Simulation summary

Formula	Symmetry	Functional	Hill-averaged shear modulus G$_H$ [GPa]	Isotropic Young's modulus in the Voigt–Reuss–Hill (VRH) scheme [GPa]	Stiffness matrix element C11 [GPa]	Stiffness matrix element C12 [GPa]	Stiffness matrix element C13 [GPa]	Stiffness matrix element C33 [GPa]
Ga$_7$P$_4$As$_2$Sb	R3m	PET-OMat-S (machine-learned potential)	39.12	97.31	119.5	36.03	31.44	132.8